Simulation summary

According to HSE06, indium incorporated on the boron sublattice (In_B) in CuBO2 [I-42d, tetragonal] (1 of 10 replaced) has a computed widest gap near the Fermi level of 1.960 eV and a computed gap between filled and empty levels of 1.960 eV.